Simulation summary

| compound | theory | remark | log10 of the rate of crossing the barrier through the sheet in s⁻¹ (per opening, from the gas at 1 bar, 25 °C) | log10 of the rate of crossing the barrier through the sheet in s⁻¹ (per opening, from the gas at 1 bar, 400 °C) |
|---|---|---|---|---|
| one molecule of H2 on a suspended monolayer h-BN membrane lacking one nitrogen atom and the three atoms bonded to it (all 6 pore-rim atoms replaced by oxygen) | transition-state theory on rev-vdW-DF2 on r²SCAN+rVV10 geometries | not checked against measurements; rough, by a factor of ten or more; no tunnelling | 0.9 | 4.7 |